Relaxed structures from a DFT study of the reaction C2H5* + H* → C2H6(g) (recombinative desorption) at two bonded surface atoms (Ga-C2H5 and As-H) on otherwise clean GaAs(110)

They can include metastable forms and reference structures, such as a clean host or a free molecule. Learned potentials proposed many of the starting structures, and made any amorphous part.

A slab (As30C2Ga30H18), relaxed in r2SCAN+rVV10 with the first 24 atoms held:
80
Lattice="11.9806 0 0 0 11.2954 0 0 0 27.5" pbc="T T F"
H 0 0.529 6.033
H 3.994 0.529 6.033
H 7.987 0.529 6.033
H 1.997 3.73 6
H 5.99 3.73 6
H 9.984 3.73 6
H 0 6.176 6.033
H 3.994 6.176 6.033
H 7.987 6.176 6.033
H 1.997 9.378 6
H 5.99 9.378 6
H 9.984 9.378 6
As 0 1.412 7.282
As 3.994 1.412 7.282
As 7.987 1.412 7.282
Ga 1.997 2.824 7.282
Ga 5.99 2.824 7.282
Ga 9.984 2.824 7.282
As 0 7.06 7.282
As 3.994 7.06 7.282
As 7.987 7.06 7.282
Ga 1.997 8.472 7.282
Ga 5.99 8.472 7.282
Ga 9.984 8.472 7.282
Ga 4.004 5.572 9.243
Ga 7.982 5.571 9.24
Ga 11.976 5.572 9.238
Ga -0.001 11.219 9.242
Ga 3.995 11.214 9.228
Ga 7.985 11.224 9.243
As 1.998 4.168 9.287
As 5.992 4.152 9.305
As 9.982 4.161 9.294
As 1.997 9.804 9.295
As 5.992 9.805 9.295
As 9.981 9.811 9.289
As 3.999 1.336 11.229
Ga 1.99 2.739 11.248
As 7.986 1.321 11.263
As 11.975 1.322 11.264
Ga 9.977 2.746 11.271
Ga 6.005 2.754 11.3
As 3.998 6.95 11.279
As 7.993 6.957 11.266
As 11.971 6.962 11.26
Ga 1.997 8.369 11.258
Ga 5.996 8.375 11.261
Ga 9.981 8.39 11.256
As 1.993 4.198 13.231
As 1.99 9.819 13.247
As 9.968 9.833 13.241
Ga 4.005 11.196 13.211
As 6.005 4.106 13.323
As 9.97 4.157 13.283
Ga 4.048 5.572 13.347
Ga 7.956 5.578 13.326
Ga 11.958 5.594 13.321
As 6.014 9.822 13.253
Ga 11.972 11.235 13.315
Ga 7.985 11.291 13.346
Ga 1.837 2.402 14.805
Ga 1.99 7.983 14.804
Ga 5.993 7.989 14.82
Ga 9.98 8.001 14.803
Ga 9.948 2.315 14.86
As 4.039 1.435 15.138
Ga 6.208 2.782 15.404
As 7.994 1.105 15.51
As 11.95 1.115 15.509
As 3.987 6.817 15.486
As 7.992 6.809 15.477
As 11.973 6.805 15.475
H 3.808 0.449 16.26
H 5.243 4.538 16.977
C 6.027 3.787 17.097
H 6.967 4.33 17.234
H 4.786 2.36 18.181
C 5.745 2.874 18.287
H 6.514 2.106 18.402
H 5.706 3.439 19.223

A slab (As30C2Ga30H18), relaxed in r2SCAN+rVV10 with the first 24 atoms held:
80
Lattice="11.9806 0 0 0 11.2954 0 0 0 27.5" pbc="T T F"
H 0 0.529 6.033
H 3.994 0.529 6.033
H 7.987 0.529 6.033
H 1.997 3.73 6
H 5.99 3.73 6
H 9.984 3.73 6
H 0 6.176 6.033
H 3.994 6.176 6.033
H 7.987 6.176 6.033
H 1.997 9.378 6
H 5.99 9.378 6
H 9.984 9.378 6
As 0 1.412 7.282
As 3.994 1.412 7.282
As 7.987 1.412 7.282
Ga 1.997 2.824 7.282
Ga 5.99 2.824 7.282
Ga 9.984 2.824 7.282
As 0 7.06 7.282
As 3.994 7.06 7.282
As 7.987 7.06 7.282
Ga 1.997 8.472 7.282
Ga 5.99 8.472 7.282
Ga 9.984 8.472 7.282
Ga 4.004 5.572 9.243
Ga 7.983 5.571 9.24
Ga 11.976 5.572 9.238
Ga -0.001 11.219 9.242
Ga 3.995 11.214 9.228
Ga 7.985 11.225 9.244
As 1.998 4.168 9.287
As 5.992 4.152 9.305
As 9.982 4.16 9.294
As 1.997 9.804 9.295
As 5.992 9.805 9.295
As 9.981 9.811 9.289
As 4 1.336 11.227
Ga 1.99 2.74 11.248
As 7.986 1.321 11.264
As 11.976 1.322 11.265
Ga 9.977 2.746 11.271
Ga 6.005 2.754 11.301
As 3.998 6.95 11.279
As 7.993 6.957 11.266
As 11.971 6.962 11.26
Ga 1.997 8.368 11.258
Ga 5.996 8.375 11.261
Ga 9.981 8.391 11.257
As 1.994 4.198 13.232
As 1.99 9.819 13.246
As 9.967 9.834 13.242
Ga 4.004 11.194 13.208
As 6.005 4.106 13.324
As 9.971 4.157 13.283
Ga 4.049 5.571 13.348
Ga 7.957 5.578 13.325
Ga 11.958 5.594 13.321
As 6.014 9.822 13.252
Ga 11.972 11.236 13.316
Ga 7.984 11.292 13.347
Ga 1.837 2.402 14.804
Ga 1.991 7.983 14.804
Ga 5.993 7.989 14.819
Ga 9.981 8.002 14.803
Ga 9.948 2.315 14.861
As 4.039 1.432 15.134
Ga 6.207 2.782 15.405
As 7.994 1.106 15.512
As 11.951 1.115 15.51
As 3.988 6.817 15.486
As 7.994 6.809 15.476
As 11.973 6.805 15.475
H 3.807 0.444 16.256
H 5.199 4.509 16.98
C 6.002 3.778 17.102
H 6.926 4.346 17.243
H 4.806 2.298 18.167
C 5.739 2.855 18.287
H 6.539 2.122 18.414
H 5.66 3.418 19.221
